PBE predicts that the (10-10) surface of PtCrSb2 (P-3m1) (3.6 Å film) has an electron work function of 4.74 eV.
PBE+D3(BJ) predicts that the (11-20) surface of Hg2ZnS2Se (P3m1) (10.4 Å film) has an E_vac − E_VBM of 5.56 eV.